Calculations on triclinic C16H30Si2 (P-1) (P = 0.5 GPa) with rVV10 (remark: doubtful: two programs disagree under rVV10) yield a mh* (harmonic average over directions) of 2.724 mₑ.
With rev-vdW-DF2, we obtain for C6H6AlIO2 (P-1) (at 0.5 GPa) (remark: doubtful) a mh* (harmonic average over directions) of 2.339 mₑ.